Computed values

tetragonal TaW3 [P4/mmm] by r2SCAN → unscreened plasma energy ħω_pl 6.7 eV, v_F,rms 0.92 ×10⁶ m/s, density of states at the Fermi level for both spins 0.32 per eV per atom, total e–ph coupling constant 0.16, electron–phonon transport coupling constant λ_tr 0.16, phonon energy at 50% of the integrated transport EPC strength λ_tr 20 meV
ScNi4As2 [P42/mnm] by r2SCAN → unscreened plasma energy ħω_pl 2.9 eV, v_F,rms 0.29 ×10⁶ m/s, ħω_ln 17 meV, ħω̄_2 20 meV, λ⟨(ħω)²⟩ 100 meV², median phonon energy weighted by α²F(ω)/ω 18 meV
orthorhombic Ca2Pd2Ge [Fdd2] by r2SCAN → unscreened plasma energy ħω_pl 1.8 eV, v_F,rms 0.34 ×10⁶ m/s, density of states at the Fermi level for both spins 0.23 per eV per atom, total e–ph coupling constant 0.21, electron–phonon transport coupling constant λ_tr 0.23, phonon energy at 50% of the integrated transport EPC strength λ_tr 11 meV
hexagonal SmPd2Al3 [P6/mmm] by r2SCAN → a-axis plasma energy 5.5 eV, plasma frequency ω_p along c 5.4 eV
cubic ZnIn5S8 [F-43m] by r2SCAN → unscreened plasma energy ħω_pl 2.9 eV, v_F,rms 0.60 ×10⁶ m/s, ħω_ln 14 meV, ħω̄_2 22 meV, λ⟨(ħω)²⟩ 250 meV², median phonon energy weighted by α²F(ω)/ω 18 meV
orthorhombic NdCo2In [Pmma] by PBEsol → Drude plasma energy ħω_p in the majority-spin channel 2.5 eV, majority-spin density of states at the Fermi level 0.23 per eV per atom, majority-spin electron–phonon coupling constant λ 0.30, λ_tr (majority spin) 0.29, spin-resolved plasma frequency (minority channel) 2.0 eV, minority-spin density of states at the Fermi level 1.19 per eV per atom
BaBi3 [Pm-3m] by PBEsol + SOC → unscreened plasma energy ħω_pl 4.6 eV, v_F,rms 0.67 ×10⁶ m/s, ħω_ln 4.4 meV, ħω̄_2 5.4 meV, λ⟨(ħω)²⟩ 40 meV², median phonon energy weighted by α²F(ω)/ω 4.1 meV
tetragonal Mg4AuIn2 [I4/mmm] by PBEsol + SOC → unscreened plasma energy ħω_pl 6.6 eV, v_F,rms 1.06 ×10⁶ m/s, density of states at the Fermi level for both spins 0.33 per eV per atom, total e–ph coupling constant 0.35, electron–phonon transport coupling constant λ_tr 0.33, phonon energy at 50% of the integrated transport EPC strength λ_tr 10 meV
hexagonal scandium trialuminide [P63/mmc] by r2SCAN → a-axis plasma energy 4.1 eV, plasma frequency ω_p along c 4.8 eV
tetragonal LaMn2Si2 [I4/mmm] by PBEsol → plasma frequency per spin channel 1.5 eV, Fermi-level DOS for each spin direction 0.77 per eV per atom, λ_ep in each spin channel 1.12, electron–phonon transport coupling constant λ_tr for carriers of either spin 1.16
hexagonal SnNbS2 [P63/mmc] by r2SCAN → unscreened plasma energy ħω_pl 4.3 eV, v_F,rms 0.75 ×10⁶ m/s, density of states at the Fermi level for both spins 0.27 per eV per atom, total e–ph coupling constant 0.55, electron–phonon transport coupling constant λ_tr 0.59, phonon energy at 50% of the integrated transport EPC strength λ_tr 9.6 meV
cubic Fe11Si5 [Pm-3m] by PBEsol → Drude plasma energy ħω_p in the majority-spin channel 2.1 eV, majority-spin density of states at the Fermi level 0.93 per eV per atom, majority-spin electron–phonon coupling constant λ 0.57, λ_tr (majority spin) 0.65, spin-resolved plasma frequency (minority channel) 1.2 eV, minority-spin density of states at the Fermi level 0.13 per eV per atom
V3GeC [Cmcm] by r2SCAN → unscreened plasma energy ħω_pl 3.1 eV, v_F,rms 0.28 ×10⁶ m/s, density of states at the Fermi level for both spins 0.54 per eV per atom, total e–ph coupling constant 0.46, electron–phonon transport coupling constant λ_tr 0.47, phonon energy at 50% of the integrated transport EPC strength λ_tr 27 meV
orthorhombic tungsten digermanide [Pnma] by r2SCAN → unscreened plasma energy ħω_pl 1.6 eV, v_F,rms 0.38 ×10⁶ m/s, ħω_ln 21 meV, ħω̄_2 24 meV, λ⟨(ħω)²⟩ 47 meV², median phonon energy weighted by α²F(ω)/ω 24 meV
hexagonal ordered Ba0.5Sr0.5GaGe [P63/mmc] by r2SCAN → unscreened plasma energy ħω_pl 3.2 eV, v_F,rms 0.52 ×10⁶ m/s, ħω_ln 7.9 meV, ħω̄_2 9.6 meV, λ⟨(ħω)²⟩ 100 meV², median phonon energy weighted by α²F(ω)/ω 6.8 meV
tetragonal titanium diantimonide [I4/mcm] by r2SCAN → a-axis plasma energy 1.5 eV, plasma frequency ω_p along c 1.7 eV
tetragonal ErNi2P2 [I4/mmm] by r2SCAN → a-axis plasma energy 4.1 eV, plasma frequency ω_p along c 4.7 eV
NiAs-type nickel polonide by PBEsol + SOC → a-axis plasma energy 4.7 eV, plasma frequency ω_p along c 4.9 eV
orthorhombic Mg2Ru5B4 [Pbam] by PBEsol → unscreened plasma energy ħω_pl 3.2 eV, v_F,rms 0.33 ×10⁶ m/s, density of states at the Fermi level for both spins 0.40 per eV per atom, total e–ph coupling constant 0.29, electron–phonon transport coupling constant λ_tr 0.28, phonon energy at 50% of the integrated transport EPC strength λ_tr 22 meV
BaSr2Ga2Ge2 [Immm] by r2SCAN → unscreened plasma energy ħω_pl 2.3 eV, v_F,rms 0.48 ×10⁶ m/s, density of states at the Fermi level for both spins 0.27 per eV per atom, total e–ph coupling constant 0.42, electron–phonon transport coupling constant λ_tr 0.44, phonon energy at 50% of the integrated transport EPC strength λ_tr 9.5 meV
trigonal Rb2Hg7 [P-3m1] by PBEsol + SOC → unscreened plasma energy ħω_pl 4.0 eV, v_F,rms 0.73 ×10⁶ m/s, density of states at the Fermi level for both spins 0.33 per eV per atom, total e–ph coupling constant 0.73, electron–phonon transport coupling constant λ_tr 0.75, phonon energy at 50% of the integrated transport EPC strength λ_tr 3.6 meV
hexagonal elemental ruthenium [P63/mmc] by r2SCAN → a-axis plasma energy 8.8 eV, plasma frequency ω_p along c 8.0 eV
tetragonal Pt5PbSi [P4/mmm] by r2SCAN → unscreened plasma energy ħω_pl 2.9 eV, v_F,rms 0.57 ×10⁶ m/s, ħω_ln 9.6 meV, ħω̄_2 14 meV, λ⟨(ħω)²⟩ 33 meV², median phonon energy weighted by α²F(ω)/ω 9.5 meV
orthorhombic Pd2Zn [Pnma] by r2SCAN → unscreened plasma energy ħω_pl 4.6 eV, v_F,rms 0.72 ×10⁶ m/s, ħω_ln 13 meV, ħω̄_2 16 meV, λ⟨(ħω)²⟩ 29 meV², median phonon energy weighted by α²F(ω)/ω 13 meV
hexagonal DyAuIn [P-62m] by r2SCAN → unscreened plasma energy ħω_pl 3.4 eV, v_F,rms 0.56 ×10⁶ m/s, ħω_ln 7.3 meV, ħω̄_2 9.7 meV, λ⟨(ħω)²⟩ 28 meV², median phonon energy weighted by α²F(ω)/ω 7.7 meV
ZrTaN [P4/nmm] by PBEsol + SOC → a-axis plasma energy 5.5 eV, plasma frequency ω_p along c 4.1 eV
hexagonal Ir2B3 [P63/mmc] by PBEsol + SOC → unscreened plasma energy ħω_pl 4.0 eV, v_F,rms 0.54 ×10⁶ m/s, ħω_ln 13 meV, ħω̄_2 26 meV, λ⟨(ħω)²⟩ 450 meV², median phonon energy weighted by α²F(ω)/ω 11 meV
tetragonal YZr2N3 [I4/mmm] by r2SCAN → unscreened plasma energy ħω_pl 6.3 eV, v_F,rms 0.88 ×10⁶ m/s, ħω_ln 29 meV, ħω̄_2 37 meV, λ⟨(ħω)²⟩ 960 meV², median phonon energy weighted by α²F(ω)/ω 25 meV
BaMn2Ge2 [I4/mmm] by PBEsol → plasma frequency per spin channel 1.3 eV, Fermi-level DOS for each spin direction 0.19 per eV per atom, λ_ep in each spin channel 0.23, electron–phonon transport coupling constant λ_tr for carriers of either spin 0.23
tetragonal Ti3Mn2Pt [P4/mmm] by PBEsol + SOC → a-axis plasma energy 3.3 eV, plasma frequency ω_p along c 2.8 eV
orthorhombic Ca2Pt2Cd [Immm] by PBEsol + SOC → unscreened plasma energy ħω_pl 4.6 eV, v_F,rms 0.65 ×10⁶ m/s, ħω_ln 11 meV, ħω̄_2 14 meV, λ⟨(ħω)²⟩ 44 meV², median phonon energy weighted by α²F(ω)/ω 10 meV
tetragonal ordered Hf0.5Zr0.5C [P4/mmm] by PBEsol + SOC → unscreened plasma energy ħω_pl 3.1 eV, v_F,rms 0.61 ×10⁶ m/s, ħω_ln 41 meV, ħω̄_2 52 meV, λ⟨(ħω)²⟩ 450 meV², median phonon energy weighted by α²F(ω)/ω 58 meV